First-principles data

HSE06 on r2SCAN geometries predicts that the recoil ejection of HfF4 from the surface of fluorinated monoclinic HfO2(001), with 7.6 bridging F per nm², then modified (O replaced by 2 F: 0.9 per nm²) (kick along the outward normal to the group HfF4 as a whole with ligands that it shared with its neighbours, which has 3 Hf-O and 3 F-Hf bonds to the surface and whose Hf lies 1.70 Å below the highest atom, 1.06 nm² cell at 0 K) (remark: not checked against measurements) has a frozen-atom removal energy (to take neutral HfF4 far away with every atom frozen) of 11.05 eV. RPBE on r2SCAN geometries gives the recoil ejection of H from the surface of Si(111), with one H on each top Si atom, then modified (added HCl: 0.9 per nm²) (kick along the outward normal to the H atom, which has 1 H-Si bond to the surface and is outermost, 1.15 nm² cell at 0 K) (remark: the same calculation in r2SCAN missed its lab check on differences between elements' cohesive energies) a frozen-atom removal energy (to take neutral H far away with every atom frozen) of 3.31 eV. RPBE on r2SCAN geometries predicts that the recoil ejection of TiO3 from the surface of TiN(100) with 2 O substituted for each N at 2.8 per nm², from the bare surface (TiO3 kicked as a unit along the outward surface normal, shared ligands included, bound by 3 Ti-N and 8 O-Ti bonds, Ti 1.64 Å below the topmost atom, 0.71 nm² supercell, T = 0 K) (remark: not checked against measurements) has a frozen-atom removal energy (to take neutral TiO3 far away with every atom frozen) of 13.58 eV. RPBE on r2SCAN geometries gives the recoil ejection of W from the surface of initially clean W(110) with 4.7 O atoms added per nm² (W launched straight out along the surface normal, 10×W-W + 2×W-O bonds, 1.15 Å under the highest atom, A = 0.85 nm², T = 0 K) (remark: the same calculation in r2SCAN missed its lab check on differences between elements' cohesive energies; the free atom's calculated spin isn't the real one's) a frozen-atom removal energy (to take neutral W far away with every atom frozen) of 10.00 eV. PBEsol on r2SCAN geometries predicts that the recoil ejection of O from the surface of clean (001) surface of monoclinic WO3 (outward normal impulse on an outermost oxygen atom bound to 1 surface tungsten atom, 1.08 nm² simulation cell at 0 K) (remark: not checked against measurements) has a frozen-atom removal energy (to take neutral O far away with every atom frozen) of 8.37 eV. RPBE on r2SCAN geometries predicts that the recoil ejection of N from the surface of β-Si3N4(10-10) covered with NH2 (4.5 nm⁻²) and NH (4.5 nm⁻²) (T = 0 K, cell area A = 1.32 nm², outward recoil ⊥ surface, N bound to 3 substrate Si atoms, height −2.70 Å relative to the topmost atom) (remark: not checked against measurements) has a frozen-atom removal energy (to take neutral N far away with every atom frozen) of 10.47 eV. PBEsol on r2SCAN geometries predicts that the recoil ejection of S from the surface of initially clean Cu(111) with 6.1 S atoms added per nm² (outermost S atom with 3 S-Cu bonds to the surface, recoil along the outward surface normal, 0.66 nm² cell, 0 K) (remark: the same calculation in r2SCAN missed its lab check on differences between elements' cohesive energies) has a frozen-atom removal energy (to take neutral S far away with every atom frozen) of 4.75 eV. PBEsol on r2SCAN geometries predicts that the recoil ejection of Cl from the surface of initially bare cubic TaN(100), then modified (N replaced by 3 Cl: 5.2 per nm²) (kick along the outward normal to the Cl atom, which has 4 Cl-Ta bonds to the surface and is outermost, 0.77 nm² cell at 0 K) (remark: not checked against measurements) has a frozen-atom removal energy (to take neutral Cl far away with every atom frozen) of 4.92 eV. PBEsol on r2SCAN geometries predicts that the recoil ejection of N from the surface of AlN(0001) covered with ¾ F per top-layer Al (T = 0 K, cell area A = 1.00 nm², outward recoil ⊥ surface, N bound to 4 substrate Al atoms, height −2.23 Å relative to the topmost atom) (remark: not checked against measurements) has a frozen-atom removal energy (to take neutral N far away with every atom frozen) of 11.18 eV. HSE06 on r2SCAN geometries gives the recoil ejection of ZnCl from the surface of wz-ZnO(10-10) surface, modified from bare by replacing O with 2 Cl (0.7 nm⁻²) (outward-normal kick to the whole ZnCl group incl. shared ligands, 2 Zn-O, 1 Zn-Cl and 1 Cl-Zn bonds to the surface, Zn 1.71 Å below the highest atom, 1.34 nm² cell, 0 K) (remark: not checked against measurements) a frozen-atom removal energy (to take neutral ZnCl far away with every atom frozen) of 6.18 eV. HSE06 on r2SCAN geometries gives the recoil ejection of O from the surface of bare tetragonal SrTiO3(001), TiO2-ended (kick along the outward normal to the O atom, which has 2 O-Sr and 2 O-Ti bonds to the surface and is outermost, 1.21 nm² cell at 0 K) (remark: not checked against measurements) a frozen-atom removal energy (to take neutral O far away with every atom frozen) of 8.45 eV. r²SCAN predicts that the recoil ejection of H from the surface of Si0.5Ge0.5(100)(2×1) with one H at each end of every dimer, after taking up 4.9 × 10¹⁴ HCl/cm² (H bonded to 1 surface Ge atom and 1.98 Å lower than the highest atom, initial velocity along the outward normal, 1.22 nm² supercell, T = 0 K) (remark: not checked against measurements) has a frozen-atom removal energy (to take neutral H far away with every atom frozen) of 3.25 eV.